Calculated properties

DFT (r2SCAN) run on Ba2BiNbO6 [C2/m] finished: electron effective mass = 0.53 m_e
r²SCAN+SOC run on La2Pt2Au [P4/mbm], neutral H interstitial, 30-atom cell, from the pure elements (remark: doubtful: it includes the strain energy of another functional's geometry) finished: E_form = -0.26 eV
DFT (r2SCAN) run on CuMo7N8 [Aem2], dopant pair: middle (remark: doubtful: the reference from which the result counts may be unsound) finished: E_int of the pair (< 0 for attraction) = -0.227 eV
HSE06+D3(BJ) run on beta-GaTe, Co at the Ga position, site fraction 1/16 finished: net spin magnetic moment per cell = 2 Bohr magnetons, maximum site-projected spin moment = 2.272 Bohr magnetons
PET-OMAD-S (machine-learned potential) run on NbIr2Cu [I4/mmm], (100) slab, 3.9 Å thick layer finished: surface energy = 2.90 J/m2
AK13 run on Mg2ZnWO6 [R3], Ag substituting for Mg (site 2 of 2), 1 in 8 finished: net spin magnetic moment per cell = 0.999 Bohr magnetons, maximum site-projected spin moment = 0.406 Bohr magnetons
MS0 run on GaBP2 [P3m1], (11-20) slab, 3.5 Å thick layer finished: CBM depth below vacuum = 4.04 eV
hybrid DFT (HSE06) run on Ra2AuO3, (001)-oriented film, thickness t ≈ 13 Å (ordered-cell indices) finished: vacuum work function = 1.31 eV
PET-OMat-S (machine-learned potential) run on CaRh6Ge3Sb [P-6m2], In at the Ge position, site fraction 1/9 finished: substitution energy E_sub = 1.08 eV
HSEsol run on Ca2ZnNBi [P21/m] finished: volume per atom = 22.1 Å³ per atom
rev-vdW-DF2 run on Co3Si [P63/mmc] finished: mean density of states in a window of roughly ±0.4 eV centred on EF = 1.320 states/eV per atom
DFT (PBEsol) run on La2PtCu3Al4 [P-4m2], Cd at the Al position (site 2 of 3), site fraction 1/16 finished: mean density of states in a window of roughly ±0.4 eV centred on EF = 0.664 states/eV per atom
DFT (r2SCAN) run on SrAuBi [F-43m] finished: Poisson's ratio (Voigt–Reuss–Hill average) = 0.340, longitudinal sound velocity vl (polycrystalline) = 2.854 km s⁻¹, transverse sound velocity vt of the polycrystalline aggregate = 1.406 km s⁻¹, elastic-constant Debye temperature TD = 150.8 K
hybrid DFT (HSE06) run on galena (PbS) [Fm-3m], Sb at the S position, dopant: Sb, 12.5% (remark: doubtful) finished: net spin magnetic moment per cell = 0.000 Bohr magnetons, maximum site-projected spin moment = 0.000 Bohr magnetons
HSE12 run on InAlAsSb [Pmn21], (100) slab, 10.8 Å thick layer finished: CBM depth below vacuum = 3.59 eV
DFT (PBEsol) run on Gd2Pd4Si3Ge [Amm2] finished: average distance d_avg from Ge to the 5 nearest atoms = 2.486 angstrom